Calculated properties

CaSnF2I2 (P4mm) by LDA -> average electron effective mass 0.37 mₑ
CoCuIn (P3m1) by PBE -> density of states within about 0.4 eV of the Fermi energy 0.983 states/eV per atom, spin polarization near the Fermi level -59.79 %, largest atomic spin magnetic moment 1.474 μB
RuPtIr2Co2 (Pm), 1 + 1 superlattice by PBEsol (remark: doubtful: it includes the strain energy of another functional's geometry) -> ΔE_f 0.07 eV atom⁻¹
MoReS2Se2 (Cm) by PBE+D3(BJ) -> density of states within about 0.4 eV of the Fermi energy 0.398 states/eV per atom